Simulation summary

DFT-r2SCAN run on AlIn3AgPt (P4/nmm, No. 129) finished: formation energy = -0.40 eV atom⁻¹
DFT-PBE run on CuInBr4 (I-4) finished: total magnetic moment per atom = 0.00 μ_B/atom
r2SCAN+rVV10 run on FeEu2O4 (I4/mmm, No. 139) finished: atomic volume = 12.6 A^3/atom
DFT-PBE run on Mn2CsF6 (Fd-3m, No. 227) finished: highest magnetic moment on any atom = 3.76 Bohr magnetons, Js = 0.68 T, abs(P(EF)) = 100 %, energy of the lowest non-ferromagnetic order relative to the ferromagnetic state = 28 meV per magnetic atom